Formula	Symmetry	Case	Method	Remark	Result
Cd1 Mg1 S1 Se1	Pm, No. 6	-	SevenNet-l3i5 (machine-learned potential)	-	lowest ω$_{opt}$(Γ) (< 0 if imaginary) 44.71 1/cm
Ga1 In3 Se2 Te2	Pm, No. 6	-	HSE12	doubtful: the result may owe much to the strain of another method's geometry	calculated band gap E$_{g}$ 1.29 eV
ZrNbSn	I4/mmm	(001) surface, 15.4 Å film	PBEsol+DMFT	-	maximum long-time d-shell magnetic moment in the paramagnetic phase 0.053 μB; highest instantaneous on-site magnetic moment of the d electrons 1.716 μB; quasiparticle mass enhancement factor m*/m$_{b}$ 1.036
Ir5 V1	Amm2, No. 38	-	vdW-DF-C09	-	DOS near E$_{F}$ (about ±0.4 eV) 0.883 states/eV per atom
Hf5SSe8Te	Cm	sheet, 2 layers	HSE06+D3	-	calculated band gap E$_{g}$ 1.10 eV
A15 Mo3Si	Pm-3n	Bi substituting for Mo, 1 in 24	AM05	-	DOS near E$_{F}$ (about ±0.4 eV) 0.527 states/eV per atom
NiCuZnAl	P4mm	(110) surface, 8.2 Å film	DFT-LDA	-	work function φ 4.88 eV
B4 Nb3	C2/m, No. 12	substitutional Al impurity at the B site (AlB) (3-fold site), substitution level 1/20	r²SCAN	-	unit-cell edge length a 4.598 Å; b 14.26 Å; c lattice constant 3.176 Å; mean dopant–neighbour distance over the 3 closest atoms 2.030 Å; lattice volume change on a per-atom basis 2.855 %
awaruite (Ni$_{3}$Fe)	-	substitutional Ca impurity at the Fe site (CaFe), substitution level 1/8	r²SCAN-L	-	DOS near E$_{F}$ (about ±0.4 eV) 0.709 states/eV per atom; spin polarisation of the electronic states near the Fermi level -56.05 %; total spin moment m$_{s}$ of the cell 35.23 μB; maximum local spin moment 2.949 μB
Nb3 Ti1	Fm$\bar{3}$m, No. 225	(110) face, d$_{slab}$ = 18.4 Å	rev-vdW-DF2	doubtful	DOS near E$_{F}$ (about ±0.2 eV) 1.736 states/eV per atom
Cd4 S1 Se2 Te1	Pma2, No. 28	neutral antisite S on the Se sublattice (SSe) (site 1 of 2), 32-site supercell, all Δμ = 0 relative to the elemental phases	PET-OMAD-S (machine-learned potential)	-	defect formation enthalpy ΔH$_{f}$ -0.10 eV
Ga1 Rh3	Pmmn, No. 59	-	GGA-PBEsol	-	volume 13.6 A^3/atom
In3SbSe2	I4/mmm	neutral Sb-on-In antisite (next to 1 Sb and 5 Se), 30-atom cell, from the pure elements	r²SCAN	-	defect formation enthalpy ΔH$_{f}$ 1.20 eV
Ga1 In3 P2 Sb2	P1, No. 1	substitutional Zn impurity at the Ga site (ZnGa), substitution level 1/4	GGA-PBEsol	-	ΔE$_{sub}$ 0.30 eV
Bi10 Te3	R$\bar{3}$m, No. 166	-	r²SCAN+D3(BJ)	-	unit-cell edge length a 4.482 Å; c lattice constant 78.84 Å
As1 Ga2 Sb1	Pmn2$_{1}$, No. 31	(100) face, d$_{slab}$ = 4.2 Å	GGA-PBEsol	-	IP 5.03 eV
K1 S4 Si1 Y1	P2$_{1}$, No. 4	substitutional Bi impurity at the Si site (BiSi), substitution level 1/4	r²SCAN	-	unit-cell edge length a 6.566 Å; b 6.734 Å; c lattice constant 8.645 Å; mean dopant–neighbour distance over the 4 closest atoms 2.550 Å; lattice volume change on a per-atom basis 4.449 %
Ba1 Ca1 Cd1 Sb2	Cmc2$_{1}$, No. 36	(100) face, d$_{slab}$ = 7.1 Å	GGA-PBEsol	-	calculated band gap E$_{g}$ 0.28 eV
Ir1 Ru1 Sn1 Ti1	I$\bar{4}$m2, No. 119	neutral antisite Ru on the Ti sublattice (RuTi), 32-site supercell, all Δμ = 0 relative to the elemental phases	HSE	doubtful: it includes the strain energy of another functional's geometry	defect formation enthalpy ΔH$_{f}$ 2.68 eV
Co2 Pt1 Ti1	P4/mmm, No. 123	neutral Ti vacancy defect (VTi), 32-site supercell	r²SCAN	-	DOS near E$_{F}$ (about ±0.4 eV) 0.602 states/eV per atom; spin polarisation of the electronic states near the Fermi level -79.89 %; total spin moment m$_{s}$ of the cell 18.19 μB; maximum local spin moment 1.689 μB
Ba2LaRuO6	R-3	Pb substituting for Ru, 1 in 4	HSE	not the ground state; doubtful: it includes the strain energy of another functional's geometry	ΔE$_{sub}$ 3.25 eV
Ag1 Bi2 F1 S3	P2$_{1}$/m, No. 11	substitutional As impurity at the S site (AsS) (6-fold site), substitution level 1/12	r²SCAN	-	unit-cell edge length a 7.394 Å; b 3.963 Å; c lattice constant 11.02 Å; mean dopant–neighbour distance over the 6 closest atoms 2.816 Å; lattice volume change on a per-atom basis 0.878 %
Ag1 As3 Sn2	Cc, No. 9	-	GGA-PBEsol	-	G$_{H}$ 19.64 GPa; E$_{VRH}$ 52.81 GPa; Poisson's ratio (Hill) 0.344; v$_{L}$ (polycrystal) 3.787 km s⁻¹; polycrystalline transverse sound velocity 1.844 km s⁻¹; Debye temperature from elastic wave velocities 204.8 K
Ba1 Bi1 H1 Mg1	P3m1, No. 156	-	GGA-PBEsol	-	hole eff. mass (directional harmonic avg.) 0.382 m_e; G$_{H}$ 23.45 GPa; E$_{VRH}$ 56.86 GPa; second-order elastic constant C$_{11}$ 82.54 GPa; second-order elastic constant C$_{12}$ 27.34 GPa